aluminium sulphide in R-3c, #167 was studied in r²SCAN, where its hydrogenic donor binding energy equals 38.3 meV, its effective Bohr radius of a hydrogenic donor equals 13.2 Å and its static permittivity εs in the screened Coulomb potential of a point charge equals 14.2.
ZnSbO2Cl in P21/m, #11 was studied in DD-r2SCANH with spin-orbit coupling, where its calculated E_gap equals 4.72 eV.
The (110) surface of BaAuGa in P213 was studied in r²SCAN, where its work function equals 2.33 eV.
Within r²SCAN, AuIn3O6 in P-1 is found to have a magnetization M of 0.00 Bohr magnetons per atom.
Within r²SCAN, YAsO3 in P21/m, #11 is found to have a formation energy of -2.57 eV per atom.
The (110) surface plane of CdZn26O27 in F-43m, #216 was studied in r²SCAN, where its surface energy equals 1.12 J/m².
Within r²SCAN, Fe8Zn in I4/mmm, #139 is found to have an average energy of a set of vacancies of 1.71 eV.
Within r²SCAN, the (102) surface plane of ScNbP in Pnma, #62 is found to have a surface energy of 1.97 J/m².
Within r²SCAN, ScAsS in Pnma is found to have a formation energy of -1.52 eV per atom.
The (01-11) surface of Fe2Al in P-3m1 was studied in r²SCAN, where its surface energy equals 2.08 J/m².
CaAu6Bi2 in P3m1, #156 was studied in r²SCAN, where its D_calc equals 14.13 g/cm^3, its cohesion energy equals 3.27 eV per atom and its DOS at the Fermi level equals 0.29 per eV per atom.
Within r²SCAN, ZnGaAsS in R3m, #160 is found to have a bulk modulus of 74 GPa.
Within HSE06, ZnGeAsP in I212121, #24 is found to have a calculated minimum direct band gap of 1.76 eV and a calculated Eg (with SOC) of 1.61 eV.
Within GGA-PBEsol, BaAl3Si in I4mm, #107 is found to have a magnetization M of 0.00 Bohr magnetons per atom.
Ca4ZnO5 in I4, #79 was studied in r2SCAN+rVV10, where its cell volume per atom equals 12.9 Å^3/atom.
Within r2SCAN+U, the (110) surface plane of Y2VO5 in C2/c, #15 (remark: with the H2O split) is found to have an energy of adsorption of H2O at a metal or metalloid ion site of -1.31 eV and an E_ads(H2O) − E_ads(NH3) on a metal or metalloid ion of -0.14 eV.